Computed values

r2SCAN+rVV10 run on structurally distorted (100)-oriented cubic TaN with a bare surface, surface Ta atom (bonded to 3 N, and to N of the adsorbate; level with the adsorbate-free surface's top heavy atom) beside reacted NF3 (split into N (on Ta) and 3 × F (on Ta)), adsorbate coverage of 0.65 per nm² (remark: the thin slab distorts; the surface is metastable, as it has a lower form; other products may be lower) finished: minimum bond distance r_min(Ta–N) = 1.99 Å, d_max(Ta–N) = 2.05 Å, interatomic distance of the Ta-N bond (substrate to adsorbate) = 1.92 Å